Experiment gives bulk AuGa (B31, Pnma) a band gap of 0 eV (a metal, no gap). We ran SG4 on the (110) surface of AuGa [Pnma] (6.2 Å film) and found that its computed band gap Eg is 0.00 eV.
When the (11-20) face of ordered Hg0.2Zn0.8S0.2Te0.8 [#160] (t_film = 4.3 Å) is calculated with DFT-HSE06, the computed smallest direct gap is 2.978 eV.